DFT results

Within r²SCAN, I migration by the interstitial mechanism in IrSi [Pnma] (at rest I takes a site of Si and pushes that atom out, at the highest saddle for diffusion in three dimensions, I next to 4 Ir and 4 Si, host Ir/Si displaced off the lattice sites) is found to have an I LVM energy (lowest of 3 modes, fixed host) of 16 meV, an energy quantum of the second-highest of the three localised iodine vibrations with the host held fixed of 19 meV and a highest I vibrational frequency ħω in the rigid-lattice approximation of 29 meV.